Calculated properties

1. Ag2TeI4 [I4/m], (100) surface, 16.0 Å film: HSE06 electron affinity 4.80 eV
2. HfPd2Au [P4/mmm], neutral Pd-on-Hf antisite, 32-atom cell, from the pure elements: MS-B86bl (remark: doubtful: it includes the strain energy of another functional's geometry) formation energy 1.95 eV
3. NbAu2 [P6/mmm, #191], (10-10) face, 4.0 Å thick film: r2SCAN+SOC density of states within about 0.2 eV of the Fermi level 1.345 states/eV per atom
4. TiIrPdCu [F-43m], (110) surface, 8.5 Å film: rev-vdW-DF2 calculated band gap 0.00 eV
5. Ca4Ir [I41/amd, #141], (001) face, 8.1 Å thick film: HSE06 work function 2.74 eV
6. Pd15AgSn4 [P4/mmm, #123]: r²SCAN density of states within about 0.4 eV of the Fermi level 0.599 states/eV per atom
7. delafossite CuAlO2 [R-3m]: TASK calculated widest gap near the Fermi level 2.723 eV, calculated gap between filled and empty levels 2.723 eV
8. MgO2 [Pa-3, #205], Au_Mg, 1 out of 16: PBEsol substitution energy 7.64 eV
9. Zr3Pt4Si4 [C2/m, #12], Bi_Si (next to 6 Pt and 3 Zr), 1 out of 12: AM05 (remark: doubtful: it includes the strain energy of another functional's geometry) substitution energy 3.51 eV
10. ordered Na0.5Li0.5CN [Pmc21, #26]: DD-r2SCANH calculated band gap 11.15 eV
11. Fe2Pd8Au [C2/m], (001) surface, 11.8 Å film: PBEsol density of states within about 0.2 eV of the Fermi level 0.771 states/eV per atom, spin polarisation near the Fermi level -44.59 %, largest spin moment on one atom 3.391 μB
12. NiCu3O6 [Cmmm, #65], H_O (4-fold site), 1 out of 18: r2SCAN+rVV10 spin polarisation near the Fermi level -19.71 %
13. Al2BPAs2 [P3m1, #156], (11-20) face, 3.7 Å thick film: vdW-DF ionization potential 4.89 eV
14. Sc3RhNi2Sn3 [P-62m]: PBEsol+DMFT largest lasting moment of a d shell in the paramagnet 0.037 μB, largest instantaneous moment of a d shell 1.132 μB, mass enhancement of the quasiparticles 1.080
15. SrMgZn, (001) film, about 8 Å thick (on the ordered crystal's own axes): optPBE-vdW density of states within about 0.2 eV of the Fermi level 0.799 states/eV per atom
16. Ag2CdSnS3Se [Cm, #8], Co_Ag, 1 out of 8: r²SCAN (remark: doubtful: the moment doesn't fit the electron count, so bands are partly filled on this k-mesh) net spin moment of the cell 2.167 μB, largest spin moment on one atom 1.988 μB
17. CuBSSe [Cc]: PBEsol+D3(BJ) calculated band gap 1.48 eV
18. Sc4Ag2CuAl [R-3m], (11-20) surface, 7.1 Å film: r²SCAN surface energy 1.32 J/m²
19. Pd2Si [P31m, #157], Ni_Si (site 2 of 2), 1 out of 9: PBEsol lattice constant a 6.437 Å, lattice constant c 3.496 Å, change in volume per atom 0.484 %
20. AgInSn [P2/m]: MACE-MPA-0 (machine-learned potential) bulk modulus 44 GPa
21. ordered Ba0.5Ca0.5Al2O4 [Pm, #6]: SevenNet-0+D3(BJ) (machine-learned potential) formation energy -3.07 eV per atom
22. WRh2Al [P4/mmm, #123]: PET-MAD-S 1.6 (machine-learned potential) bulk modulus 215 GPa
23. Pt3Ag5 [P4/mmm], neutral Pt vacancy (next to 4 Ag and 8 Pt), 32-atom cell: LDA density of states within about 0.4 eV of the Fermi level 0.700 states/eV per atom
24. Ba3SrBi2S [Immm, #71]: r2SCAN+SOC (remark: doubtful: the cell and its end members may not have kept one structure) energy of mixing from Sr4Bi2S and Ba4Bi2S in the I4/mmm structure -29.68 meV/atom